Compound  Space group  Method  B_0 [GPa]
LiSiBO₄  I4̄, no. 82  r2SCAN+rVV10  109
Sr₈VMn₁₅Sb₁₆  Cm, no. 8  r2SCAN+rVV10  46
CaGeN₂  I4̄2d, no. 122  r2SCAN  126
BaYZn₃GaO₇  P6₃mc, no. 186  r2SCAN  129
La₂SnS₅  Pbam, no. 55  PBEsol  82
HfNbC  P4/nmm, no. 129  r2SCAN  196
PdCu₄  P4₂/m, no. 84  r2SCAN  168
Cs₂(OH)Cl  P2₁/m, no. 11  r2SCAN+rVV10  18